First-principles data

At the rev-vdW-DF2//r2SCAN+rVV10 level, the reaction O-H* + O-Sn(OMe)3* → (O)2Sn(OMe)2* + MeOH (later ligand exchange; following O-H* + Sn(OMe)4 → O-Sn(OMe)3* + MeOH; the grafted Sn is bonded to one O and one OH of the surface) on amorphous SiO2 with 4.1 OH per nm² (1.45 nm² cell) (remark: r2SCAN+rVV10 missed its lab check on barriers; one patch of a glass that a learned potential made) shows an E_a of 0.51 eV, an E(TS) − E(adsorbed products) of 0.53 eV and an overall barrier E_b (biggest climb from any state to a downstream state, up to and including desorption) of 0.77 eV.